Computed values

formula; space group; system; theory; largest shift of a host atom [Å]
Al3 As6 In4 P1; R3m; neutral indium self-interstitial (Inᵢ), supercell of 42 atoms; r2SCAN meta-GGA; 1.575